Calculated properties

According to r2SCAN meta-GGA, palladium platinum silicide (PdPt<sub>2</sub>Si<sub>6</sub>) in I4/mmm (element: Pt) has an average screening-induced shift of the platinum 4f7/2 level of 0.77 eV. According to r2SCAN meta-GGA, half-Heusler ScPtBi (element: Pt) has an average screening-induced shift of the platinum 4f7/2 level of 0.86 eV. At the r2SCAN meta-GGA level, platinum bismuth iodide (Pt<sub>5</sub>Bi<sub>8</sub>I<sub>3</sub>) in C2/m shows an average screening-induced shift of the platinum 4f7/2 level of 0.73 eV. According to r2SCAN meta-GGA, protactinium platinum phosphide (PaPtP) in P-6m2 (element: Pt) has an average screening-induced shift of the platinum 4f7/2 level of 0.70 eV.